| compound | symmetry | functional | formation energy per atom [eV per atom] |
|---|---|---|---|
| Al3NiO10Si2 | Pnn2, #34 | r²SCAN | -2.84 |